Computed values

Crystal & System & Theory & Remark & Segregation energy from the fifth atomic layer to the top atomic layer (a covered site) (negative if favourable) [eV] & Segregation energy from the fifth atomic layer to the top atomic layer (a site that bears an adatom) (negative if favourable) [eV] & Segregation energy from the fifth atomic layer to the third atomic layer (negative if favourable) [eV] \\
\hline
H-covered AlN(0001)-2×2 with N adatoms & neutral In atom on Al's site, 1.00 nm² cell & HSE06-D3(BJ)//r2SCAN+rVV10 & r2SCAN+rVV10 missed its lab check & -0.64 & -1.01 & -1.03 \\